Simulation summary

zinc-blende GaP (F-43m), point defect F_P, neutral, F relaxed off the site, like an interstitial beside a vacancy
functional: DFT-PBEsol
d(F–Ga) for the 2 closest Ga neighboring F or its starting site: 2.03 Å
F–Ga distance (3rd to 4th nearest Ga among the neighbors of F and of its initial site): 2.87 Å